DFT results

* borophosphosilicate glass with a 3:2:14 molar ratio of boron to phosphorus to silicon (model composition Si28B6P4O75), reaction Si-O + NH3 → Si-NH2 + H-O of one molecule with one Si-O bond, at one 1.61 Å bond picked as typical, with the attacked Si bonded to 4 O, and the leaving O to 2 Si at an angle of 139° to the bond: r2SCAN on r2SCAN+rVV10 geometries (remark: not checked against measurements; the glass is a bond-switching model) energy of the molecule beside the bond before it reacts (relative to the free gas and the empty glass) -0.27 eV
* Si32C16O48H32 supercell representing OSG (SiCOH) with one CH2 bridge per three oxygen bridges, reaction Si-O + H2 → Si-H + H-O of one molecule with one Si-O bond, at one 1.62 Å bond picked as typical, with the attacked Si bonded to 3 O and 1 C, and the leaving O to 2 Si at an angle of 138° to the bond: r2SCAN on r2SCAN+rVV10 geometries (remark: not checked against measurements; the glass is a bond-switching model) energy of the molecule beside the bond before it reacts (relative to the free gas and the empty glass) 0.07 eV
* porous organosilicate glass (SiCOH) with two methyl groups to three Si (modelled as Si27C18O45H54), reaction Si-CH3 + HCl → Si-Cl + CH4 of one molecule with one Si-CH3 bond, at one 1.84 Å bond picked as typical, with the attacked Si bonded to 3 O and 1 C, and the leaving C to 3 H and 1 Si at angles of 111°, 111° and 112° to the bond: r2SCAN on r2SCAN+rVV10 geometries (remark: not checked against measurements; the glass is a bond-switching model) energy of the molecule beside the bond before it reacts (relative to the free gas and the empty glass) -0.14 eV
* a-SiO2 after densification, reaction Si-O + HF → Si-F + H-O of one molecule with one Si-O bond, at one 1.63 Å bond picked as typical, with the attacked Si bonded to 4 O, and the leaving O to 2 Si at an angle of 131° to the bond: PBE0-D3(BJ) on r2SCAN+rVV10 geometries (remark: not checked against measurements; the glass is a bond-switching model) energy of the molecule beside the bond before it reacts (relative to the free gas and the empty glass) -0.23 eV
* a-SiN:H with 20 at.% H (Si44N62H26 model), reaction Si-N + H2 → Si-H + H-N of one molecule with one Si-N bond, at one 1.88 Å bond picked for a low transition state, with the attacked Si bonded to 4 N, and the leaving N to 3 Si at angles of 119° and 129° to the bond: PBE0-D3(BJ) on r2SCAN+rVV10 geometries (remark: not checked against measurements; the glass is a bond-switching model; counted from a lower form of the glass) energy of the molecule beside the bond before it reacts (relative to the free gas and the empty glass) 0.20 eV
* Si40O40N18C10H14 model of amorphous SiOCN with 11 at.% hydrogen, reaction Si-N + NH3 → Si-NH2 + H-N of one molecule with one Si-N bond, at one 1.73 Å bond picked as typical, with the attacked Si bonded to 2 O, 1 N and 1 C, and the leaving N to 3 Si at angles of 116° and 118° to the bond: rev-vdW-DF2 on r2SCAN+rVV10 geometries (remark: not checked against measurements; the glass is a bond-switching model) energy of the molecule beside the bond before it reacts (relative to the free gas and the empty glass) -0.64 eV
* fluorinated silica glass (SiOF) at 7 at.% F (simulated as Si36F8O68), reaction Si-F + HCl → Si-Cl + HF of one molecule with one Si-F bond, at one 1.58 Å bond picked as typical, with the attacked Si bonded to F at 1.58, O at 1.60, O at 1.60 and O at 1.63 Å, and the leaving F to 1 Si: PBE0-D3(BJ) on r2SCAN+rVV10 geometries (remark: not checked against measurements; the glass is a bond-switching model) energy of the molecule beside the bond before it reacts (relative to the free gas and the empty glass) -0.20 eV
* a-SrTiO3, reaction Sr-O + H2O → Sr-OH + H-O of one molecule with one Sr-O bond, at one 2.65 Å bond picked as typical, with the attacked Sr bonded to 7 O, and the leaving O to 1 Ti and 3 Sr at angles of 101°, 116° and 125° to the bond: PBE0-D3(BJ) on r2SCAN+rVV10 geometries (remark: not checked against measurements; a learned potential made the glass; other bonds change too; the search is unsure in glasses with a metal) energy of the molecule beside the bond before it reacts (relative to the free gas and the empty glass) 0.05 eV
* Si40O70 model of amorphous SiOₓ with x = 1.75, reaction Si-O + HF → Si-F + H-O of one molecule with one Si-O bond, at one 1.62 Å bond picked as typical, with the attacked Si bonded to 4 O, and the leaving O to 2 Si at an angle of 135° to the bond: rev-vdW-DF2 on r2SCAN+rVV10 geometries (remark: not checked against measurements; the glass is a bond-switching model) energy of the molecule beside the bond before it reacts (relative to the free gas and the empty glass) -0.40 eV
* amorphous silicon nitride with excess silicon and 13 at.% incorporated H (SiN:H, simulated as Si52N56H16), reaction Si-Si + H2O → Si-OH + H-Si of one molecule with one Si-Si bond, at one 2.58 Å bond picked as typical, with the attacked Si bonded to 3 N and 1 Si, and the leaving Si to 3 N and 1 Si at angles of 100°, 117° and 123° to the bond: rev-vdW-DF2 on r2SCAN+rVV10 geometries (remark: not checked against measurements; the glass is a bond-switching model) energy of the molecule beside the bond before it reacts (relative to the free gas and the empty glass) 0.27 eV
* a-InGaZnO4, reaction In-O + H2O → In-OH + H-O of one molecule with one In-O bond, at one 2.19 Å bond picked as typical, with the attacked In bonded to 6 O, and the leaving O to 4 In at angles of 108°, 112° and 139° to the bond: PBE0-D3(BJ) on r2SCAN+rVV10 geometries (remark: not checked against measurements; a learned potential made the glass; other bonds change too; the search is unsure in glasses with a metal) energy of the molecule beside the bond before it reacts (relative to the free gas and the empty glass) 0.27 eV
* BSG (Si30B8O72, B:Si = 4:15), reaction B-O + H2O → B-OH + H-O of one molecule with one B-O bond, at one 1.37 Å bond picked for a low product, with the attacked B bonded to 3 O, and the leaving O to 2 B at an angle of 130° to the bond: r2SCAN+rVV10 (remark: not checked against measurements; the glass is a bond-switching model) energy of the molecule beside the bond before it reacts (relative to the free gas and the empty glass) -0.49 eV